[r²SCAN ΔSCF on r²SCAN+rVV10 geometries] fully NH-covered TiN(111), with NH on the N sites that continue the bulk lattice, Zr atom (in C6H18N3Zr; bonded to 3 N, and to 3 N of the surface) of the adsorbed product of the step N-H* + Zr(NMe2)4 → N-Zr(NMe2)3* + HNMe2, at a coverage of 1.08/nm² (remark: not checked against measurements; an idealized termination; the product may have lower forms; less sure for a transition metal in a compound): core-level Zr 3d5/2 binding-energy shift (relative to Zr bonded to 4 N in gaseous Zr(NMe2)4, after adding the adsorbate-free surface's work function) = -2.10 eV, initial-state part of the Zr 3d5/2 shift (relative to Zr bonded to 4 N in gaseous Zr(NMe2)4, after adding the adsorbate-free surface's work function) = -0.24 eV, final-state (screening) part of the Zr 3d5/2 shift (relative to Zr bonded to 4 N in gaseous Zr(NMe2)4, after adding the adsorbate-free surface's work function) = -1.86 eV
[PBEsol ΔSCF on r²SCAN+rVV10 geometries] Ge(100)-(2×1), with one OH and one H on each dimer, and every OH on the same side of the row, Zr atom (in C9H17N2Zr; bonded to 2 N and 5 C, and to O of the surface) of the adsorbed product of the step O-H* + ZrCp(NMe2)3 → O-Zr(C5H5)(NMe2)2* + HNMe2, coverage 0.78 per nm² (remark: not checked against measurements; the product may have lower forms; less sure for a transition metal in a compound): core-level Zr 3d5/2 binding-energy shift (relative to Zr bonded to 3 N and 5 C in gaseous ZrCp(NMe2)3) = -0.29 eV
[r²SCAN ΔSCF on r²SCAN+rVV10 geometries] clean monoclinic ZrO2(001) slab, surface Zr atom (bonded to 5 O, and to O of the adsorbate; 1.2 Å below the adsorbate-free surface's top heavy atom; one of 2 alike) beside reacted MoO2Cl2 (split into ClMoO2 (on O and Zr) and Cl (on Zr)), at a coverage of 0.93/nm² (remark: its lab check passed, but had no case like this; the surface is metastable, as it has a lower form; other products may be lower; less sure for a transition metal in a compound): core-level Zr 3d5/2 binding-energy shift (relative to the substrate's own line) = 0.03 eV, initial-state part of the Zr 3d5/2 shift (relative to the substrate's own line) = -0.16 eV, final-state (screening) part of the Zr 3d5/2 shift (relative to the substrate's own line) = 0.19 eV
[r²SCAN ΔSCF on r²SCAN+rVV10 geometries] Si0.5Ge0.5(100)(2×1) surface with one hydrogen atom bonded to each end of every dimer, Zr atom (in C9H17N2Zr; bonded to 2 N and 5 C, and to Si of the surface) of the adsorbed product of the step Si-H* + ZrCp(NMe2)3 → Si-Zr(C5H5)(NMe2)2* + HNMe2, at a coverage of 0.82/nm² (remark: not checked against measurements; one random arrangement of the alloy; the product may have lower forms; less sure for a transition metal in a compound): core-level Zr 3d5/2 binding-energy shift (relative to Zr bonded to 3 N and 5 C in gaseous ZrCp(NMe2)3) = -0.30 eV, initial-state part of the Zr 3d5/2 shift (relative to Zr bonded to 3 N and 5 C in gaseous ZrCp(NMe2)3) = 1.18 eV, final-state (screening) part of the Zr 3d5/2 shift (relative to Zr bonded to 3 N and 5 C in gaseous ZrCp(NMe2)3) = -1.48 eV
[PBEsol ΔSCF on r²SCAN+rVV10 geometries] bare (0001) face of beta-Si3N4, Zr atom (bonded to 3 N and C, and to 3 N of the surface) of intact adsorbed ZrCp(NMe2)3, at a coverage of 0.67/nm² (remark: not checked against measurements; the surface is metastable, as it has a lower form; partly dissociated, with a bond stretched by over 18%; less sure, as electrons probably drifted into a level that the hole pulls down; less sure for a transition metal in a compound): core-level Zr 3d5/2 binding-energy shift (relative to Zr bonded to 3 N and 5 C in gaseous ZrCp(NMe2)3) = 1.63 eV
[r²SCAN ΔSCF on r²SCAN+rVV10 geometries] La2O3(0001) (hexagonal, hydroxylated, 10.0 OH/nm²), Zr atom (in C9H24N3Zr; bonded to 3 N, and to 2 O of the surface) of the adsorbed product of the step O-H* + Zr(NEtMe)4 → O-Zr(NEtMe)3* + HNEtMe, at a coverage of 0.83/nm² (remark: not checked against measurements; one of several forms of this termination; the surface is metastable, as it has a lower form; the product may have lower forms; a little less sure, as it converged slowly; less sure for a transition metal in a compound): core-level Zr 3d5/2 binding-energy shift (relative to Zr bonded to 4 N in gaseous Zr(NEtMe)4) = -1.12 eV, final-state (screening) part of the Zr 3d5/2 shift (relative to Zr bonded to 4 N in gaseous Zr(NEtMe)4) = -0.64 eV
[PBEsol ΔSCF on r²SCAN+rVV10 geometries] am-SiO2 with a surface OH concentration of 4.1 per nm², Zr atom (in C5H5Zr; bonded to 5 C, and to 3 O of the surface) of the adsorbed product of the step O-H* + (O)2Zr(C5H5)(NMe2)* → (O)3Zr(C5H5)* + HNMe2 (earlier: ZrCp(NMe2)3 binds at O-H and loses NMe2 as HNMe2, then the grafted group loses NMe2 as HNMe2 to another O-H), at a coverage of 0.69/nm² (remark: not checked against measurements; one small patch, and a learned potential made the glass; the surface is metastable, as it has a lower form; the product may have lower forms; less sure for a transition metal in a compound): core-level Zr 3d5/2 binding-energy shift (relative to Zr bonded to 3 N and 5 C in gaseous ZrCp(NMe2)3) = 2.40 eV